DFT results

rhombohedral Al1 Bi1 Cd2 O6 [R3], point defect H_i by the study of a defect in HSE06 (with r2SCAN+rVV10's lattice and size correction) -> formation energy of interstitial H⁺ at the valence band maximum (HSE06, relative to H2 gas) -2.19 eV
tetragonal As4 Cd2 Ge1 Sn1 [I-4], point defect H_i by the study of a defect in HSE06 (with r2SCAN+rVV10's lattice and size correction) -> formation energy of interstitial H⁺ at the valence band maximum (HSE06, relative to H2 gas) 0.94 eV
trigonal O2 Sn3 Sr9 [P-3m1], point defect H_i by the study of a defect in HSE06 (with r2SCAN's lattice and size correction) -> formation energy of interstitial H⁺ at the valence band maximum (HSE06, relative to H2 gas) -0.65 eV
rhombohedral Ge64 Pd1 [R-3m], point defect H_i by the study of a defect in HSE06 (with r2SCAN's lattice and size correction) -> formation energy of interstitial H⁺ at the valence band maximum (HSE06, relative to H2 gas) 1.43 eV
triclinic Ag2 As1 Cu1 O4 [P1], point defect H_i by the study of a defect in HSE06 (with r2SCAN's lattice and size correction) -> formation energy of interstitial H⁺ at the valence band maximum (HSE06, relative to H2 gas) -0.02 eV
monoclinic As3 Cd2 Sb1 Sn2 [C2], point defect H_i by the study of a defect in HSE06 (with r2SCAN+rVV10's lattice and size correction) -> formation energy of interstitial H⁺ at the valence band maximum (HSE06, relative to H2 gas) 0.94 eV
rhombohedral Ga4 Hg1 Sb4 Te1 [R3m], point defect H_i by the study of a defect in HSE06 (with r2SCAN's lattice and size correction) -> formation energy of interstitial H⁺ at the valence band maximum (HSE06, relative to H2 gas) 1.36 eV
Nowotny–Juza LiZnN, point defect H_i by the study of a defect in HSE06 (with r2SCAN+rVV10's lattice and size correction) -> formation energy of interstitial H⁺ at the valence band maximum (HSE06, relative to H2 gas) 0.07 eV
monoclinic Hg3 S2 Se1 [Cc], point defect H_i by the study of a defect in HSE06 (with r2SCAN+rVV10's lattice and size correction) -> formation energy of interstitial H⁺ at the valence band maximum (HSE06, relative to H2 gas) 0.25 eV
stannite-type Cu2HgSnTe4, point defect H_i by the study of a defect in HSE06 (with r2SCAN's lattice and size correction) -> formation energy of interstitial H⁺ at the valence band maximum (HSE06, relative to H2 gas) 1.33 eV
CdIn4As4Se [R3m], interstitial H by the study of a defect in HSE06 (with r2SCAN+rVV10's lattice and size correction) -> formation energy of interstitial H⁺ at the valence band maximum (HSE06, relative to H2 gas) 0.88 eV